Calculated properties

compound	case	functional	remark	result
interstitial hydrogen near the interface between GeO₂ and Ge(111)	5.8 Å inside a-GeO₂ from interface 1, O coordination number 1 (q = +1) and 1 (q = -1)	HSE06	one site in one model; one charge is only metastable; includes a wider rearrangement of the stack; the H stays a proton, with its electrons on the stack's own atoms; its depth differs with its charge; this method missed its lab check	E_t − E_v (+1/0), Ge 1.24 eV; E_C − E_t (+1/0, Ge) -0.58 eV; E(+1/0) − E_V, with E_V of amorphous GeO₂ 4.71 eV; E_CBM(a-GeO₂) − ε(+1/0) 0.48 eV; E_t − E_v (+1/-1), Ge 0.81 eV; E_C − E_t (+1/-1, Ge) -0.14 eV
hydrogen–oxygen-vacancy complex in the vicinity of the Ge(001)–HfO₂ interface	0.4 Å inside the amorphous HfO₂ layer from interface 1, the top (001) Ge face	TASK	one site in one model; the passivant doesn't stay bonded at the defect; includes a wider rearrangement of the stack; the same calculation in HSE06 missed its lab check	E_t − E_v (+3/+1), Ge 0.16 eV; E_t − E_v (+1/-1), Ge 0.69 eV